Computed values

Q: What does PET-MAD-S 1.6 (machine-learned potential) give for Ba1 Ga1 In2 Na1 P4 (P4̄2m) (remark: doubtful: the cell and its end members may not have kept one structure)?
A: The mixing energy relative to NaBaIn₃P₄ and NaBaGa₃P₄ in the P4̄3m structure is -14.15 meV/atom.

Task: estimate the PET-MAD-S 1.6 (machine-learned potential) result for Ba1 Ga2 In1 Na1 P4 (P4̄2m) (remark: doubtful: the cell and its end members may not have kept one structure).
Answer: mixing energy relative to NaBaIn₃P₄ and NaBaGa₃P₄ in the P4̄3m structure -15.23 meV/atom